DFT results

Tris(acetylacetonato)rhodium adsorbed on bare Ru(0001) (1.57 nm² cell) was studied in optB88-vdW//r2SCAN+rVV10 (remark: not checked against measurements; crowded by its periodic images; the adsorbed molecule has a nearly broken bond), where its molecular adsorption energy (negative if bound) equals -3.39 eV. Within HSE06-D3(BJ)//r2SCAN+rVV10, tricarbonyl(trimethylenemethane)ruthenium adsorbed on a full inhibitor layer of (dimethylamino)dimethyl(3,3,3-trifluoropropyl)silane (bound by SiMe2(C2H4CF3)(NMe2) + H* → SiC5H10F3* + C2H7N; 2.1 per nm²) on a-SiO2 with a surface OH coverage of 4.1 per nm² (1.45 nm² cell) (remark: not checked against measurements; one patch of a glass that a learned potential made; the slab has a lower form) is found to have a molecular adsorption energy (negative if bound) of -0.57 eV. Within rev-vdW-DF2//r2SCAN+rVV10, H2 adsorbed on a full inhibitor layer of butyl(dimethylamino)dimethylsilane (bound by SiMe2(nBu)(NMe2) → SiC8H20N* + ½ H2; 1.3 per nm²) on bare copper(111) (1.48 nm² cell) (remark: r2SCAN+rVV10 missed its lab check on layers' densities and losses) is found to have a molecular adsorption energy (negative if bound) of -0.09 eV. Within r2SCAN+rVV10, bis(ethylcyclopentadienyl)manganese adsorbed on clean TiN(100) surface (1.16 nm² cell) (remark: not checked against measurements; crowded by its periodic images; the adsorbed molecule has a nearly broken bond; the gas's spin state is unsure) is found to have a molecular adsorption energy (negative if bound) of -1.82 eV. Mo(CO)6 adsorbed on HfO2 (amorphous, 6.7 surface F per nm²) (1.19 nm² cell) was studied in rev-vdW-DF2//r2SCAN+rVV10 (remark: not checked against measurements; includes a rearrangement of the surface; one patch of a glass that a learned potential made; the slab has a lower form), where its molecular adsorption energy (negative if bound) equals -0.70 eV. Within optB88-vdW//r2SCAN+rVV10, ZrCl4 adsorbed on a full inhibitor layer of aniline (bound by aniline → C6H6N* + ½ H2; 2.7 per nm²), less one molecule per cell, on bare tungsten(110) (1.48 nm² cell) (remark: not checked against measurements) is found to have a molecular adsorption energy (negative if bound) of -2.73 eV. MoF6 adsorbed on a full inhibitor layer of pyridine (bound by pyridine → C5H4N* + ½ H2; 4.6 per nm²) on bare molybdenum(110) (1.54 nm² cell) was studied in optB88-vdW//r2SCAN+rVV10 (remark: not checked against measurements; the adsorbed precursor is ionized, so this holds only at about one per cell), where its molecular adsorption energy (negative if bound) equals -2.28 eV. Within rev-vdW-DF2//r2SCAN+rVV10, tricarbonyl(2,3-dimethylbutadiene)ruthenium adsorbed on Si(100)-(2×1) with one Si–NH2 and one Si–H per dimer and all Si–NH2 sites along the same edge of the row (1.18 nm² cell) (remark: not checked against measurements) is found to have a molecular adsorption energy (negative if bound) of -0.56 eV. MoCl5 adsorbed on a full inhibitor layer of pinacolborane (bound by HBpin + H* → BC6H12O2* + H2; 2.7 per nm²), less one molecule per cell, on a-Al2O3 with a surface OH coverage of 7.2 per nm² (1.11 nm² cell) was studied in r2SCAN+rVV10 (remark: not checked against measurements; includes a rearrangement of the surface; one patch of a glass that a learned potential made; the slab has a lower form), where its molecular adsorption energy (negative if bound) equals -1.40 eV. Bis(acetylacetonato)dicarbonylruthenium adsorbed on amorphous Si3N4 with 4.3 NH2 and 4.3 NH per nm² (2.33 nm² cell) was studied in optB88-vdW//r2SCAN+rVV10 (remark: not checked against measurements; one patch of a glass that a learned potential made; the slab has a lower form), where its molecular adsorption energy (negative if bound) equals -1.21 eV. Within rev-vdW-DF2//r2SCAN+rVV10, MoCl5 adsorbed on a full inhibitor layer of aniline (bound by aniline + OH* → C6H6N* + H2O; 3.8 per nm²) on amorphous RuO2 film on Ru(0001) bearing 3.8 OH/nm² (model of the native oxide on Ru) (1.57 nm² cell) (remark: not checked against measurements; its electronic state is in doubt; one patch of a glass that a learned potential made; the adsorbed precursor is ionized, so this holds only at about one per cell) is found to have a molecular adsorption energy (negative if bound) of -0.88 eV. Within HSE06-D3(BJ)//r2SCAN+rVV10, bis(ethylcyclopentadienyl)ruthenium adsorbed on a full inhibitor layer of aniline (bound by aniline + OH* → C6H6N* + H2O; 4.9 per nm²) on ZnO(0001) (wurtzite, hydroxylated, bridging OH 5.6/nm²) (1.44 nm² cell) (remark: not checked against measurements; the polar slab has an unscreened field) is found to have a molecular adsorption energy (negative if bound) of -0.81 eV.